Calculated properties

crystal  symmetry  system  functional  remark  result
CaNiO₃ (100)  I4/mcm, no. 140  10.1 Å thick film  DFT-HSE06  doubtful  vacuum work function 5.77 eV
Al₂Ru₅Ta₂Ti  P4/mmm, no. 123  iron atom occupying a ruthenium lattice site (FeRu) (next to 8 Al), 20% Fe substitution  DFT-PBEsol  -  DOS within ~0.4 eV of EF 0.606 states/eV per atom
AlCTi₂ MAX phase  -  -  PBEsol+SOC  -  DOS within ~0.4 eV of EF 0.408 states/eV per atom
rutile VO2  P42/mnm  Br substituting for O, 1 in 16  DFT (LDA)  -  DOS within ~0.4 eV of EF 0.509 states/eV per atom; spin polarization P close to the Fermi level 68.43 %; net spin magnetization integrated over the cell 8.682 Bohr magnetons; largest local spin magnetic moment μ_spin 1.277 Bohr magnetons
yttrium tetraboride  P4/mbm, no. 127  bismuth atom occupying an yttrium lattice site (BiY), site fraction 1/8  rev-vdW-DF2  -  DOS within ~0.4 eV of EF 0.114 states/eV per atom
V4Ru4Ni5  I4/m  (100) surface, 9.2 Å film  PET-OMat-S (machine-learned potential)  -  γ_surf 2.79 J/m²
ordered Sr₀.₅Ca₀.₅Ga₂  F4̄3m, no. 216  neutral calcium vacancy (VCa), 48-atom host supercell, chemical potentials taken from the elemental phases  PBEsol+D3(BJ)  doubtful: it includes the strain energy of another functional's geometry  defect formation energy 2.18 eV
Ta7NbPb  Imm2  -  r2SCAN+rVV10  doubtful: the cells may differ in a second way, such as a distortion that only some of them made, so their differences needn't come from the stated change  DOS within ~0.4 eV of EF 0.811 states/eV per atom; energy relative to the composition-weighted average of Nb₈Pb and Ta₈Pb in their I4/mmm forms -2.268 meV/atom